{"compound": "HfH2Se2", "space_group": "C2/m", "method": "DFT-HSE06", "volume [Å³ per atom]": 25}
{"compound": "GeAs2Te4", "space_group": "R-3m", "method": "DFT-HSE06", "calculated widest gap near the Fermi level [eV]": 0.463, "calculated gap between filled and empty levels [eV]": 0.463}